Computed values

r²SCAN predicts that Ta substituting for Sc at the Σ5 (310)[001] symmetric tilt grain boundary in L12 Al3Sc (one solute atom per 1.06 nm²) (remark: not checked against measurements) has a segregation energy from a substitutional site in bulk Al3Sc (negative if bound) (most stable site) of -0.48 eV.

RPBE predicts that Cu3Sn (#59) (Strukturbericht D0_a, b < c < a setting, stretched along [100] under uniaxial stress) has a true tensile stress (at 11.2% tensile strain) of 4.74 GPa and a true tensile stress (at 12.5% tensile strain) of 4.40 GPa.

PBEsol on r2SCAN geometries gives Hf migration by the vacancy mechanism in ZrSi2 (Cmcm) (on Zr's site, paired with a vacancy of Zr, axes c < a < b, rich limits set by the pure elements or spontaneous vacancies, ignoring other compounds) (remark: the same calculation in r2SCAN missed its lab check; diffusion in real samples may be far faster) an activation energy of diffusion with equilibrium vacancies (Zr-rich) of 9.07 eV and an activation energy of diffusion with equilibrium vacancies (Si-rich) of 6.79 eV.

harmonic transition-state theory on r2SCAN+rVV10//rev-vdW-DF2 predicts that the reaction H2* → 2 H* on Al-terminated θ-CuAl2(001) precovered with 21.9 H per nm² (slab area 1.46 × 10⁻¹⁴ cm² per cell) (remark: the same calculation in rev-vdW-DF2 missed its lab check on clean surfaces' barriers; a stray imaginary mode, so a lower structure may lie near; the surface itself rearranges; the layer rearranges into a higher form than its reference, and a lower one may exist) has a log10 of the forward rate constant in s⁻¹ (200 °C) of -2.1, a log10 of the forward rate constant in s⁻¹ (300 °C) of -0.2 and a log10 of the forward rate constant in s⁻¹ (400 °C) of 1.1.